Simulation summary

1. otherwise chlorine-covered silicon (001)-(2×1) surface, reaction H* + H* → H2(g) (recombinative desorption) at the two atoms of one dimer (Si-H and Ge-H), 2.36 nm² cell: r2SCAN+rVV10 (remark: other bonds change too; the surface rearranged as it relaxed) H-H distance at the transition state (a bond that the reaction forms) 1.04 Å, Si-H distance at the transition state (a bond that the reaction breaks) 1.64 Å, Ge-H distance at the transition state (a bond that the reaction breaks) 2.10 Å, lower bound on the transition state's imaginary frequency 984 cm-1
2. elementary step OOH* + * → O2* + H* on Cu(111): RPBE//rev-vdW-DF2 (remark: not checked against measurements) reaction energy (each species adsorbed separately) 0.58 eV